Crystal	Case	Theory	Remark	Result
an O vacancy with added N near the interface of amorphous SiO2 on amorphous InGaZnO4	3.1 Å into the amorphous InGaZnO4 from interface 2	DFT-r2SCAN	one site in one model; not checked against measurements	binding energy (positive if bound) relative to a free N atom (charge +1 before and after) 3.14 eV; binding energy (positive if bound) relative to a free N atom (charge 0 before and after) 3.90 eV; binding energy (positive if bound) relative to a free N atom (Fermi level at the CBM of amorphous InGaZnO4) 4.36 eV
O vacancy with added N near the amorphous ZrO₂/amorphous SiO₂ interface	a-ZrO₂ side of interface 1, d = 0.3 Å	DFT-r2SCAN	one site in one model; a lower structure may be missing; the defect moves or rebonds away from this site; includes a wider rearrangement of the stack; not checked against measurements	binding energy (positive if bound) relative to a free N atom (charge +2 before and after) 1.31 eV; binding energy (positive if bound) relative to a free N atom (Fermi level at the VBM of amorphous ZrO2) 1.31 eV
an O vacancy with added N near the interface of amorphous HfO2 on amorphous InGa3Zn2O8	1.4 Å into the amorphous InGa3Zn2O8 from interface 1	DFT-HSE06	one site in one model; includes a wider rearrangement of the stack; not checked against measurements	binding energy (positive if bound) relative to a free N atom (charge +1 before and after) 3.94 eV; binding energy (positive if bound) relative to a free N atom (charge 0 before and after) 2.60 eV
O vacancy with added N near the Al₂O₃/Ge(001) interface	0.4 Å deep in a-Al₂O₃ from interface 1 (top (001) surface of Ge)	DFT-r2SCAN	one site in one model; not checked against measurements	binding energy (positive if bound) relative to a free N atom (charge 0 before and after) 5.16 eV; binding energy (positive if bound) relative to a free N atom (Fermi level at the VBM of Ge) 5.16 eV; binding energy (positive if bound) relative to a free N atom (Fermi level at mid-gap of Ge) 5.24 eV; binding energy (positive if bound) relative to a free N atom (Fermi level at the CBM of Ge) 5.37 eV